Computed values

crystal; system; theory; remark; adsorption energy (negative if bound) [eV]
SiMe3(OH) adsorbed on α-cristobalite SiO2(101) with 2.4 OSiMe3 and 2.4 OH per nm²; coverage 0.61 per nm², intact; rev-vdW-DF2//r2SCAN+rVV10; "not checked against measurements; distant slab atoms move, so it may depend on the cell's size; one of several forms of this termination"; -0.57